Formula, Space group, Case, Functional, Remark, Result
PdAl (110) surface, "P2_13, cubic", outer planes as cut: Al/Al/AlPd/Pd at depths of 0.0/0.4/1.1/1.8 Å, rev-vdW-DF2, not checked against measurements, surface energy (at mid-range chemical potentials) 1.83 J/m2; surface energy (Al-poor limit) 2.05 J/m2; surface energy (Al-rich limit) 1.62 J/m2
PtAl2, Fm-3m, "(111) surface, outer planes as cut: Pt/Al/Al/Pt at depths of 0.0/0.9/2.6/3.4 Å", RPBE//rev-vdW-DF2, not checked against measurements, surface energy (at mid-range chemical potentials) 1.86 J/m2
a free-standing (010) film of 5 cation layers cut from antipolar orthorhombic (Pbca) ZrO2, -, "indexed on a 10.1 × 5.3 × 5.1 Å cell, bare", r2SCAN on r2SCAN+rVV10 geometries, not checked against measurements, surface energy (mean of both faces) 1.72 J/m2; energy relative to the bulk monoclinic (P21/c) phase 590.4 meV per cation; energy of the crystal that it was cut from relative to the bulk monoclinic (P21/c) phase 39.8 meV per cation; magnitude of the difference between its faces' vacuum levels 0.00 eV
HfSi, Pnma, "(100) surface, outer planes as cut: Si/Hf/Hf/Si at depths of 0.0/0.9/1.9/2.8 Å, axes: 6.9 × 3.8 × 5.2 Å", rev-vdW-DF2, not checked against measurements, surface energy 2.66 J/m2
"freestanding Hf0.5Zr0.5O2 membrane with (100) faces and 6 cation layers, derived from the monoclinic P21/c polymorph", -, "alternating Hf and Zr planes, 1 O replaced by NH per 27 Å² cell on each surface", one-shot HSE06 on r2SCAN+rVV10 orbitals and geometries, not checked against measurements, "surface energy (mean of both faces, relative to the crystal and free NH3 and H2O at 0 K) 2.33 J/m2; energy relative to the bulk monoclinic (P21/c) phase and free NH3 and H2O at 0 K 663.8 meV per cation; energy change from the bare film (per O replaced by NH, taking up NH3 and giving off H2O, negative if favorable) 1.041 eV"
moly disilicide (MoSi2), -, "(3 2 -3) free surface, C11b structure, unreconstructed, vicinal to (110)", RPBE on rescaled PBEsol geometries, not checked against measurements, surface energy 2.19 J/m2
ruthenium monosilicide (RuSi), "Pm-3m, cubic", "(100)-oriented surface, outer planes as cut: Si/Ru/Si/Ru at depths of 0.0/1.5/2.9/4.4 Å", RPBE//rev-vdW-DF2, not checked against measurements, surface energy (at mid-range chemical potentials) 2.72 J/m2
"free-standing HfO2 slab (parent phase: tetragonal P42/nmc, orientation: (001), cation layers: 2)", -, "indexed with a = 3.6 Å, b = 3.6 Å, c = 5.2 Å, no adsorbates, symmetry imposed", LDA on r2SCAN+rVV10 geometries, not checked against measurements; keeps its phase only while its symmetry is held, surface energy (mean of both faces) 1.61 J/m2; energy relative to the bulk monoclinic (P21/c) phase 1391.2 meV per cation; magnitude of the difference between its faces' vacuum levels 0.00 eV